r2SCAN gives Y2HfTi3Ir4 (C222) (+1.6% uniaxial strain along [100]) a lowest optical phonon frequency at Γ (imaginary shown as negative) of 63.66 cm⁻¹.